When C14 Cr₂Ti in #194 is calculated with DFT (LDA), the spin moment at the Ti site is 0.00 μ_B and the spin moment at the Cr site is 0.00 μ_B.